Simulation summary

Crystal & Symmetry & Case & Method & Valence band maximum below the vacuum level [eV] \\
\hline
rhombohedral LaGaO3 & R-3c & (10-14) surface & DFT-r2SCAN & 6.43 \\
GaMg2SbN4 & Pmn2_1 & (010)-oriented surface & r2SCAN+rVV10 & 4.95 \\
In2AgAsTe2 & Cc & (010)-oriented surface & r2SCAN+rVV10 & 4.98 \\
GaZnAsTe & R3m & (11-20)-oriented surface & r2SCAN+rVV10 & 5.22 \\
1T-platinum disulfide & - & (0001)-oriented surface & r2SCAN+rVV10 & 5.99 \\
InScTe3 & Cmc2_1 & (010)-oriented surface & r2SCAN+rVV10 & 5.64 \\
Ruddlesden-Popper Fe2Sr3O6 & - & (001)-oriented surface & DFT-r2SCAN & 3.69 \\
lithium hydride & Fm-3m & (100)-oriented surface & DFT-r2SCAN & 4.33 \\